| crystal | symmetry | system | theory | remark | result |
|---|---|---|---|---|---|
| zinc-blende ZnS | - | P$_{\mathrm{S}}$ defect, total spin moment of 1 μB in the 0 charge state and 0 μB in the -1 charge state | HSE06 + one-dimensional multiphonon theory | from an extrapolated curve; other routes probably dominate; such values missed their lab check badly, and real capture can be far faster | hole-capture cross section of the -1 charge state at room temperature, direct multiphonon process 2.6e-15 cm²; hole-capture cross section of the -1 charge state at 150 K, direct multiphonon process 9.5e-16 cm²; hole-capture cross section of the -1 charge state at 450 K, direct multiphonon process 5.9e-15 cm²; direct multiphonon rate coefficient for hole capture at room temperature into the defect with initial charge q = -1 2.9e-08 cm³/s; E$_a$(σ$_p$) near 300 K, q = -1 before capture 0.05 eV |
| wurtzite GaN | - | Re$_{\mathrm{Ga}}$ defect, charge state +2, 2 unpaired electrons, free-carrier scattering neglected, defect concentration 1 × 10²⁰ cm⁻³, directionally averaged | PBEsol (partly with r2SCAN force constants) + T-matrix and Boltzmann transport | the same calculation in r2SCAN missed its lab check on dopants that give free carriers; the defect's scattering is probably a little low; leaves out scattering by the defect's spin or reorientation; from a small supercell, whose images affect the defect strongly | κ$_L$ reduction at room temperature 63 %; excess thermal resistivity at room temperature 7.6 m K/kW |
| HfSiO4 | I41/amd | vanadium (V, which isn't a vacancy) on Hf's site | DD-RSH-CAM | a charge may not be stable; the carriers may be the host's own; this method missed its lab check | lowest thermodynamically stable charge state -3 e |
| the reaction H2* → 2 H* on Ru(0001) precovered with 6.9 Cl per nm² | - | 1.02 nm² cell | rev-vdW-DF2 | this method missed its lab check on clean surfaces' barriers; any barrier to entering the layer is left out | E$_a$,app (from the gas-phase reactant) 0.04 eV |